First-principles data

Within hybrid DFT (HSE06), a Sr_Mg center in magnesium tetraboride (Pnma, No. 62) (1 out of 8) (remark: doubtful: it includes the strain energy of another functional's geometry) is found to have a substitution energy of 0.5 eV.

A Hg_Cd center (next to 4 Te) in ordered Mg0.5Cd0.5Se0.25Te0.75 (R3m, No. 160) (1 out of 8) was studied in DFT (PBEsol), where its substitution energy equals 0.5 eV.

Within hybrid DFT (HSE06), a Si_P center in O8 P2 Sr1 Ti1 (C2/c, No. 15) (1 out of 8) is found to have a substitution energy of 1.7 eV.

Within MACE-MPA-0 (machine-learned potential), an Au_Sn center in Pb1 S2 Sn1 (P-1, No. 2) (1 out of 8) is found to have a substitution energy of 0.9 eV.

A Si_Sn center in Ag2 Sn1 (C2/m, No. 12) (1 out of 12) was studied in DFT (PBEsol), where its substitution energy equals 0.7 eV.

A Fe_Co center (next to 2 Co, 6 Ni and 4 Pt) in Co3 Ni3 Pt2 (P-4m2, No. 115) (1 out of 12) was studied in DFT (PBEsol), where its substitution energy equals -0.2 eV.

Within hybrid DFT (HSE06), Si substituting for Sb (site 3 of 3) in Ga4AlSb5 (F222) (1 in 15) (remark: doubtful: it includes the strain energy of another functional's geometry) is found to have a substitution energy of 0.6 eV.

Within DFT (r2SCAN), a Zn_Ir center in A15 Ti3Ir (1 out of 8) is found to have a substitution energy of 1.8 eV.

Within hybrid DFT (HSE06), Pt substituting for W in hexagonal WSi2 (P6222) (1 in 9) is found to have a substitution energy of 2.1 eV.

Within DFT (PBEsol), an Ag_Zn center (6-fold site) in Ca3 Pt1 Zn8 (R-3m, No. 166) (1 out of 32) is found to have a substitution energy of 0.0 eV.

Within DFT (r2SCAN), a Ti_In center in Ga1 In6 N7 (R-3, No. 148) (1 out of 12) is found to have a substitution energy of -2.5 eV.

N substituting for O (site 4 of 4) in Ti3VO8 (P2/m) (1 in 32) was studied in hybrid DFT (HSE06), where its substitution energy equals 4.6 eV.